Sn substituting for In in InSiTe3 (P-31m) (1 in 6) was studied in optB88-vdW (remark: doubtful: it includes the strain energy of another functional's geometry), where its substitution energy E_sub equals 0.31 eV.
Within PET-MAD-S 1.6 (machine-learned potential), a neutral B interstitial in Ta2CN (P-6m2) (32-atom cell, from the pure elements) is found to have a defect formation energy of -1.61 eV.
Within r2SCAN meta-GGA, Bi_Te (site 2 of 7) in CdHg6Te7 (#8) (1 in 21) is found to have a substitution energy E_sub of 1.41 eV.
Within BLYP, PdF4 (palladium tetrafluoride) (#109) is found to have an E_form of -1.38 eV/atom.